DFT results

tetragonal CsN3 (space group I4/mcm) / r2SCAN, at 300 K with vibrations / mean atomic volume at T = 300 K (r²SCAN, lattice vibrations included) 22.76 Å3/atom
rhombohedral Th3Ga2S2 (space group No. 166) / r2SCAN, at 300 K with vibrations / mean atomic volume at T = 300 K (r²SCAN, lattice vibrations included) 23.31 Å3/atom
HfTiWAu (space group P4/nmm) / r2SCAN, at 300 K with vibrations / mean atomic volume at T = 300 K (r²SCAN, lattice vibrations included) 17.78 Å3/atom
B1 magnesium selenide / r2SCAN, at 300 K with vibrations / mean atomic volume at T = 300 K (r²SCAN, lattice vibrations included) 20.85 Å3/atom